Computed values

MgPd2Zn in P4/mmm, neutral palladium antisite on the zinc site, 32-atom cell; PBEsol; density of states within about 0.4 eV of the Fermi level: 0.253 states/eV per atom
Ti6Ir5 in Cmmm, (010) facet, 6.3 Å film; HSE06; density of states within about 0.2 eV of the Fermi level: 0.423 states/eV per atom